Calculated properties

Within LAK, C substituting for N (site 3 of 4) in In6N4PAs (space group P3m1) (1 in 12) (remark: doubtful) is found to have a net spin moment of the cell of 0.125 μB and a largest spin moment on one atom of 0.054 μB.

Within PBEsol, oxygen-site chlorine in Sr$_2$MnGe$_2$OS$_6$ (space group No. 113) (1 of 4 replaced) (remark: not the ground state) is found to have a net spin moment of the cell of 19 μB and a largest spin moment on one atom of 3.963 μB.

Nitrogen-site carbon in AgH$_3$NBr (space group No. 11) (1 of 12 replaced) was studied in SCAN+rVV10, where its net spin moment of the cell equals 1 μB and its largest spin moment on one atom equals 0.285 μB.

Within HSE06, oxygen-site hydrogen (6-fold site) in A-type Y$_2$O$_3$ (space group No. 164) (5.56% H doping) (remark: doubtful) is found to have a net spin moment of the cell of 0.000 μB and a largest spin moment on one atom of 0.000 μB.

Within r²SCAN, calcium-site lead in SrCaAuN (space group No. 11) (1 of 8 replaced) (remark: doubtful: the moment doesn't fit the electron count, so bands are partly filled on this k-mesh) is found to have a net spin moment of the cell of 0.916 μB and a largest spin moment on one atom of 0.329 μB.

Within r2SCAN+rVV10, Sb substituting for Bi in Bi2CuO4 (space group P4/ncc) (1 in 8) (remark: not the ground state) is found to have a net spin moment of the cell of 4 μB and a largest spin moment on one atom of 0.636 μB.

Within LDA, vanadium-site zirconium in gurimite (Ba$_3$V$_2$O$_8$) (1 of 4 replaced) is found to have a net spin moment of the cell of 1 μB and a largest spin moment on one atom of 0.384 μB.

Within PBEsol, yttrium-site silver in scheelite-type YVO$_4$ (1 of 4 replaced) is found to have a net spin moment of the cell of 2 μB and a largest spin moment on one atom of 0.597 μB.

Pt substituting for Be in BeO (space group P42/mnm) (12.5% Pt) was studied in PBEsol, where its net spin moment of the cell equals 2 μB.

Within r²SCAN, silicon-site antimony (site 4 of 4) in SiO$_2$ (space group No. 5) (25% Sb doping) is found to have a net spin moment of the cell of 1 μB and a largest spin moment on one atom of 0.222 μB.

Chromium-site gallium in cubic CrN (1 of 16 replaced) was studied in MS1 (remark: not the ground state; doubtful), where its net spin moment of the cell equals 43.05 μB.

Within HSE06, niobium-site molybdenum in cubic BaNbO$_3$ (1 of 8 replaced) (remark: doubtful) is found to have a net spin moment of the cell of 6 μB.